Calculated properties

- (0001) face of beta-Si3N4 bearing 6.0 NH2 and 6.0 NH species per square nanometre, N atom (in a molecule with no bond to the surface; bonded to 2 C and Ta; N-C 1.45 to 1.46 Å, N-Ta 1.98 Å) of intact adsorbed Ta(NMe2)5, coverage 0.67 per nm²: r²SCAN ΔSCF on r²SCAN+rVV10 geometries (remark: its lab check passed, but had no case like this) EB(N 1s) (adsorbate-free surface E_vac = 0, calibrated to one experimental line) 402.36 eV, N 1s binding energy shift relative to the substrate peak 1.94 eV, initial-state contribution to the N 1s core-level shift relative to the substrate peak 1.80 eV, screening component of the substrate-referenced nitrogen 1s binding-energy shift 0.14 eV